At the PBEsol level, rubidium zinc chloride (Rb$_2$ZnCl$_4$) [I4/mmm] shows an incompressibility of 22 GPa.

According to PET-OMat-S (machine-learned potential), Ti$_2$ZnAl$_3$ [Cmmm] has a Voigt–Reuss–Hill shear modulus of 75.20 GPa, a Young's modulus (Voigt–Reuss–Hill average) of 180.8 GPa, a ν (Hill average) of 0.202, a polycrystalline P-wave velocity of 6.865 km s⁻¹, a polycrystalline shear wave velocity of 4.195 km s⁻¹ and a Debye temperature derived from elastic moduli of 551.0 K.

At the PBEsol level, K$_2$CdO$_2$ [I4/mmm] shows a static dielectric constant of 6.8.

At the HSE06 level, CaAu$_2$GaAl [I-4m2] (in the unit cell of CaZn$_2$GaAl) shows a computed bandgap of 0.00 eV.

At the HSE06 level, ordered BaZn$_{0.5}$Cd$_{0.5}$ [Fm-3m] shows a computed bandgap of 0.00 eV.

At the SevenNet-l3i5 (machine-learned potential) level, ordered Hg$_{0.5}$Zn$_{0.5}$S [Pmn2$_1$] shows a Voigt–Reuss–Hill shear modulus of 19.25 GPa, a Young's modulus (Voigt–Reuss–Hill average) of 51.89 GPa, a ν (Hill average) of 0.348, a polycrystalline P-wave velocity of 3.752 km s⁻¹, a polycrystalline shear wave velocity of 1.813 km s⁻¹ and a Debye temperature derived from elastic moduli of 212.1 K.

According to r2SCAN+D3(BJ), TaWV$_2$S$_8$ [Pmm2] (+2.4% (010) biaxial strain) has an average DOS within approximately ±0.4 eV of the Fermi level of 0.282 states/eV per atom, a spin polarization near the Fermi level of -29.28 %, a maximum local spin moment of 1.335 Bohr magnetons, a strain energy of 15.79 meV per atom and an average in-plane stress (tensile positive) of 5.595 GPa.

According to MACE-MPA-0 (machine-learned potential), FeCo$_2$AlC [P4/mmm] (-2% (100) biaxial strain) (remark: without LO-TO splitting) has a highest phonon wavenumber at q = 0 (without LO–TO splitting) of 679 cm-1.

At the PET-OMAD-S (machine-learned potential) level, GeSi9 [I-4] shows an atomic volume of 20.3 Å³ per atom.

According to DD-RSH-CAM, ordered BeS$_{0.5}$Te$_{0.5}$ [I-42d] (+3.6% (001) biaxial strain) has a computed bandgap of 2.97 eV.

According to PBEsol, AlLaSn [P4/nmm] has an average DOS within approximately ±0.2 eV of the Fermi level of 0.661 states/eV per atom, a Voigt–Reuss–Hill shear modulus of 18.78 GPa, a Young's modulus (Voigt–Reuss–Hill average) of 51.08 GPa, a single-crystal elastic constant C11 of 71.76 GPa, a single-crystal elastic constant C12 of 46.62 GPa and a single-crystal elastic constant C13 of 56.89 GPa.

According to SevenNet-l3i5 (machine-learned potential), HfZr2C3 [P3m1] (-1.6% biaxial strain in the (0001) plane) has an atomic volume of 16.2 Å³ per atom.

According to rVV10, TiZrSSe$_3$ [P3m1] (remark: without LO-TO splitting) has a highest phonon wavenumber at q = 0 (without LO–TO splitting) of 316 cm-1.

At the PET-OMat-S (machine-learned potential) level, RbPtO$_6$I [P312] (-1.6% (11-20) biaxial strain) shows a strain energy of 2.394 meV per atom and an average in-plane stress (tensile positive) of -1.440 GPa.

At the PET-OMat-S (machine-learned potential) level, ZnPd$_2$Si$_2$ [C2/m] shows an atomic volume of 16.3 Å³ per atom.

At the r2SCAN level, FeTaF6 [Fm-3m] (+1% uniaxial strain along [001]) shows a net spin moment of 0.38 μ_B/atom.